Calculated properties

amorphous InGaZnO4 (cooled at 270 K/ps), Ga atom (with a share of the trapped electrons; neighbours O at 1.82, 1.90 and 1.93 Å; nearest metal In at 2.72 Å; 1.63 Å from the defect) at an O vacancy (charge 0; the missing O was bonded to 2 In and 1 Ga; nearest metals Ga at 1.6 Å, In at 1.7 Å, In at 2.5 Å, In at 3.5 Å and In at 3.5 Å)
functional: r²SCAN
remark: not checked against measurements; a learned potential made the glass; with the core hole its sign may differ
initial-state Ga 1s core-level binding energy shift relative to the Ga average in the defect-free film: 0.12 eV
Ga 1s binding energy shift without final-state effects, relative to the same atom in the absence of the defect: 0.25 eV